Computed values

formula & theory & remark & ideal work of separation (unrelaxed) [J/m²] & interfacial separation d$_{int}$ [Å] & contact work function [eV] & sheet-induced vacuum level shift [eV] \\
\hline
monolayer HfSe2 on HfSiS & r2SCAN+rVV10 & - & 0.266 & 3.332 & 4.715 & 0.300 \\
monolayer TiS3 on Ti(0001) & r2SCAN+rVV10 & the sheet didn't stay whole & 6.853 & 1.66 & 4.676 & 0.178 \\
single-layer HfS$_2$/TiSe$_2$ interface & r2SCAN+rVV10 & - & 0.266 & 3.251 & 5.512 & -0.030 \\
single-layer MoSe$_2$/CuZn(110) interface & r2SCAN+rVV10 & - & 0.707 & 2.615 & 4.821 & -0.410 \\
single-layer WSSe (Se side down)/Al(111) interface & r2SCAN+rVV10 & - & 0.366 & 3.46 & 4.182 & 0.714 \\
single-layer antimonene/PdTe$_2$ interface & r2SCAN+rVV10 & - & 0.446 & 2.74 & 4.806 & -0.452 \\
single-layer WSSe (Se side down)/Nb(110) interface & r2SCAN+rVV10 & - & 1.368 & 2.457 & 4.723 & 0.111 \\
single-layer ZrSe$_3$/Pt(110) interface & r2SCAN+rVV10 & the sheet didn't stay whole & 2.210 & 2.401 & 5.608 & -0.617 \\
single-layer WSe$_2$/TiN(110) interface & r2SCAN+rVV10 & - & 1.064 & 2.537 & 3.081 & 0.841 \\
monolayer MoSSe (S side down) on Cd(0001) & r2SCAN+rVV10 & - & 0.500 & 3.071 & 3.861 & 0.050 \\
single-layer MoS$_2$/TaC(100) interface & r2SCAN+rVV10 & - & 0.825 & 2.917 & 3.657 & 0.774 \\
single-layer MoSi$_2$N$_4$/Ru(10$\bar{1}$1) interface & r2SCAN+rVV10 & - & 0.627 & 2.514 & 5.102 & -1.535 \\
single-layer ZrNCl/TiN(110) interface & r2SCAN+rVV10 & the sheet didn't stay whole & 1.299 & 2.375 & 3.115 & 1.431 \\
single-layer Bi$_2$Te$_3$/As(0001) interface & r2SCAN+rVV10 & - & 0.258 & 3.33 & 4.480 & -0.052 \\
single-layer GaTe/TiTe$_2$ interface & r2SCAN+rVV10 & - & 0.228 & 3.77 & 5.021 & -0.203 \\
single-layer BiOBr/TaC(100) interface & r2SCAN+rVV10 & - & 0.473 & 3.196 & 3.597 & 0.648 \\
single-layer HfSe$_2$/NiAl(110) interface & r2SCAN+rVV10 & - & 0.365 & 3.189 & 4.888 & 0.165 \\
single-layer WSSe (Se side down)/Cu(111) interface & r2SCAN+rVV10 & - & 0.731 & 2.599 & 5.040 & -0.271 \\
single-layer phosphorene/1T-TaS$_2$ interface & r2SCAN+rVV10 & - & 0.307 & 3.324 & 5.194 & -0.083 \\
single-layer PtS$_2$/Ag(110) interface & r2SCAN+rVV10 & - & 0.903 & 2.316 & 4.139 & 0.869 \\
monolayer HfS2 on Ti(0001) & r2SCAN+rVV10 & the sheet didn't stay whole & 3.522 & 1.814 & 4.705 & 0.234 \\
single-layer WSi$_2$N$_4$/NiSi$_2$(111) interface & r2SCAN+rVV10 & - & 0.318 & 3.354 & 4.665 & -0.314 \\
single-layer MoTe$_2$/Mg(0001) interface & r2SCAN+rVV10 & - & 0.371 & 3.113 & 3.944 & 0.236 \\
single-layer BiOBr/Td-MoTe$_2$ interface & r2SCAN+rVV10 & - & 0.214 & 3.474 & 4.598 & 0.105 \\